aqueous hydrolysis of the Si-N bond of Si(OH)<sub>3</sub>-NH<sub>2</sub> (Si3N4 cluster model) assisted by F⁻, 3 additional explicit H₂O, etchant at 1 mol L⁻¹, alternative pathway (associative) rather than the lowest found; DLPNO-CCSD(T)/CBS//B3LYP-D4 plus ωB97M-V/SMD solvation (remark: this method missed its lab check; ωB97M-V's Si-N barriers are far below those from measured etch rates); Gibbs free energy of activation ΔG‡ at 25 °C for the greatest climb from the reactants or any previously reached minimum 67.3 kJ mol⁻¹